DFT results

At the r2SCAN+rVV10 level, a surface Ir atom (bonded to 9 Ir, and to Cl of the adsorbate; level with the adsorbate-free surface's top heavy atom; one of 3 alike) beside reacted HCl (split into Cl (on Ir) and H (on Ir)) on clean Ir(111) (at a coverage of 0.98/nm²) (remark: other products may be lower) shows a smallest bonded Ir–Ir distance of 2.63 Å, a longest Ir–Ir bond length of 2.80 Å and an Ir(surface)-Cl(adsorbate) bond distance of 2.48 Å.